First-principles data

Formula; Case; Functional; Remark; Bond length O-Ti (to the surface) [Å]; Hydrogen-bond length from H to its acceptor (accepted from O) [Å]; Height above the adsorbate-free surface's top heavy atom [Å]
NH-terminated TiN(111) (1 ML of NH on the sites of the next N layer); "O atom (bonded to Ti of the surface; accepting an H bond from O) of reacted H2O2 (split into O (on Ti) and H2O (with no bond to the surface)), coverage 1.08 per nm²"; r2SCAN+rVV10; "an idealized termination; other products may be lower"; 1.67; 1.72; 2.4